With GGA-PBEsol, we obtain for the (0 1 0) surface plane of MoTa [#12] (6.8 Å slab) a surface energy of 3.07 J/m².
With r²SCAN, we obtain for the (10-11) surface of KTaO3 [R-3] (13.6 Å film) a surface energy of 0.59 J/m².